At the rVV10 level, Al substituting for Mn in H4FeMnO4 (P2/m) (1 in 4) (remark: not the ground state) shows a substitution energy of -2.8 eV. At the MACE-MPA-0 (machine-learned potential) level, Zr2AuSe4 (Fd-3m) shows a bulk modulus K of 72 GPa. At the GGA-PBEsol level, Al₂GeSiO₇ (010) (Cm) (thickness t = 7.8 Å) shows a surface energy of 1.7 J/m^2. At the SCAN level, Si₂GeC (P-4m2) shows a V/N of 15 Å³/atom.